First-principles data

Nd/Al co-doped SrTiO₃ perovskite (1 Nd replacing Sr and 1 Al replacing Ti per 8 f.u.), one quasirandom arrangement, vanishing stress tensor, sp. gr. P1; r²SCAN+rVV10 (remark: not checked against measurements); ⟨Al–X⟩ bond length 1.927 angstrom; d_min of Al bonds 1.920 angstrom; effective CN of Al atoms 6; greatest distance of any Al atom from its ideal site 0.01 angstrom; greatest distance of any O atom from its ideal site 0.37 angstrom
aluminum and tantalum co-doped ZrO₂, monoclinic P21/c polymorph, 6.25% and 6.25% of cation sites respectively, Zr₂₈Al₂Ta₂O₆₄ SQS supercell, one configuration, matched to the polar phase's (001) plane at +2% biaxial strain, own lowest-energy orientation; r²SCAN+rVV10; mean interatomic distance from Al to its bonded neighbors 1.943 angstrom; mean interatomic distance from Ta to its bonded neighbors 2.038 angstrom